DFT results

Within DFT-PBEsol, CrFeB8 (C2/m) is found to have an average Fe-site bond length (12 nearest neighbors) of 2.125 angstrom. Within DFT-PBEsol, FePtNi2 (P2/m) is found to have an average Fe-site bond length (12 nearest neighbors) of 2.570 angstrom. Within DFT-PBE, B6FeMg2 (C2/m) is found to have an average Fe-site bond length (12 nearest neighbors) of 2.402 angstrom.